Computed values

[HSE06 ΔSCF on r2SCAN+rVV10 geometries] OH-terminated α-cristobalite SiO2(101) bearing 4.9 single Si–OH groups per square nanometer, surface O atom (bonded to Si, and to Hf of the adsorbate; 0.3 Å below the adsorbate-free surface's top heavy atom) beside the adsorbed product of the step O-Hf(NEt2)3* + H2O → O-Hf(NEt2)2(OH)* + HNEt2 (earlier: Hf(NEt2)4 binds at O-H and loses NEt2 as HNEt2), adsorbate coverage of 0.61 per nm² (remark: its lab check passed, but had no case like this; the product may have lower forms): O 1s core-level binding energy (CLBE, from the surface's pre-adsorption vacuum level, aligned to one measured peak) = 536.37 eV, E_B(O 1s) − E_B(substrate O 1s) = -1.58 eV